DFT results

Task: estimate the r²SCAN+rVV10 result for the 5-cation-layer CeO2(111) slab (fluorite, Fm-3m) in vacuum (3 NH3 adsorbed on each surface per 51 Å² cell) (remark: not checked against measurements).
Answer: average charge from Bader analysis for surface NH3 not attached to any cation -0.01 e, average metal–NH3 bond length of surface μ_1-NH3 2.70 Å, net Bader charge averaged over surface NH3 units each bonded to 1 metal ion 0.04 e, average bond length of 3-fold coordinated surface O 2.35 Å, ⟨q_Bader⟩ of surface O_3c -1.20 e and average bond length of 4-fold coordinated surface O 2.35 Å